formula & system & theory & remark & quadrupole coupling C_Q of ¹¹⁵In [MHz] \\
\hline
amorphous InGaZnO4 (cooled at 270 K/ps) & In atom (bonded to 6 O; 3.89 Å from the defect) at an O vacancy (charge 0; the missing O was bonded to 1 In, 1 Ga and 2 Zn; nearest metals Ga at 1.7 Å, In at 1.8 Å, Zn at 2.5 Å, Zn at 2.6 Å and Ga at 3.4 Å) & LAK on r2SCAN geometries & such values missed their lab check, which had only other elements; a learned potential made the glass; the sign means little, as η is near 1 & 180 \\